{"formula": "FeB-type YNi", "xc": "DFT-PBEsol", "density of states within about 0.2 eV of the Fermi level [states/eV per atom]": 0.741}
{"formula": "tetragonal AuPt", "sg": "P4/mmm", "case": "(110) slab, 7.9 Å thin film", "xc": "DFT-PBEsol", "density of states within about 0.2 eV of the Fermi level [states/eV per atom]": 0.840}
{"formula": "orthorhombic Au2AgSn", "sg": "Cmcm", "case": "(001) slab, 9.9 Å thin film", "xc": "DFT (LDA)", "remark": "doubtful", "density of states within about 0.2 eV of the Fermi level [states/eV per atom]": 0.339}
{"formula": "WMo", "sg": "Cmmm", "case": "(010) surface, 9.0 Å film", "xc": "DFT (r2SCAN)", "remark": "doubtful", "density of states within about 0.2 eV of the Fermi level [states/eV per atom]": 0.855}
{"formula": "orthorhombic AgCdIn", "sg": "Fmmm", "case": "(110) slab, 9.3 Å thin film", "xc": "AM05", "remark": "doubtful", "density of states within about 0.2 eV of the Fermi level [states/eV per atom]": 0.440}
{"formula": "Mo2AsP", "sg": "Pmn21", "case": "(100) surface, 5.0 Å film", "xc": "DFT (r2SCAN)", "density of states within about 0.2 eV of the Fermi level [states/eV per atom]": 0.435}
{"formula": "trigonal CdZnNF", "sg": "P3m1", "case": "(11-20) slab, 8.5 Å thin film", "xc": "DFT-PBEsol", "density of states within about 0.2 eV of the Fermi level [states/eV per atom]": 0.174}
{"formula": "tetragonal Al2MnCu", "sg": "P4/mmm", "xc": "DFT-PBEsol", "density of states within about 0.2 eV of the Fermi level [states/eV per atom]": 0.404, "mean Fermi velocity [10⁵ m/s]": 4.460, "spin polarisation near the Fermi level [%]": -1.91, "largest spin moment on one atom [μB]": 2.228}